{"compound": "Bi", "system": "(0001) film, about 8 Å thick, with In for the outermost Bi", "method": "GGA-PBE", "E_vac − EF [eV]": 3.67}
{"compound": "BiSbSe2S", "space_group": "R3m", "method": "PET-OMat-S+D3(BJ) (machine-learned potential)", "G_Hill [GPa]": 16.81, "VRH Young's modulus [GPa]": 43.14, "elastic stiffness coefficient c11 [GPa]": 69.09, "elastic stiffness coefficient c12 [GPa]": 23.89, "elastic stiffness coefficient c13 [GPa]": 22.42, "elastic stiffness coefficient c33 [GPa]": 37.48}
{"compound": "ordered NiGe0.5Si0.5", "space_group": "Pmc21", "system": "(010)-oriented surface, t_film = 11.5 Å", "method": "GGA-PBE", "density of states within about 0.2 eV of the Fermi energy [states/eV per atom]": 0.502}
{"compound": "spinel cobalt(II,III) sulfide", "system": "Mn on the Co site (Mn_Co) (6-fold site), 16.7% Mn substitution", "method": "GGA-PBE", "remark": "doubtful", "unit-cell edge length a [angstrom]": 9.372, "average nearest-neighbor distance at the 6-coordinate dopant site [angstrom]": 2.329, "ΔV_atom/V_atom [%]": 2.541}
{"compound": "RuNi2Si6", "space_group": "P-3m1", "system": "(10-10)-oriented surface, t_film = 10.0 Å", "method": "GGA-PBEsol", "density of states within about 0.2 eV of the Fermi energy [states/eV per atom]": 0.328}
{"compound": "Cs3K3ZnSe4", "space_group": "P63mc", "method": "GGA-PBE", "formation enthalpy [eV per atom]": -1.05}
{"compound": "SnGePBr", "system": "2D form", "method": "MACE-MPA-0 (machine-learned potential)", "remark": "doubtful: it relaxed to a cell whose proportions differ from the given one's by over 8%", "mean in-plane stiffness (2D Young's modulus) [N/m]": 30.11}
{"compound": "Al5BN6", "space_group": "R3", "system": "Ge on the B site (Ge_B), 1 out of 4", "method": "PBE+D3", "M_tot per cell [μ_B]": 0.999, "largest local magnetic moment (spin contribution) [μ_B]": 0.231}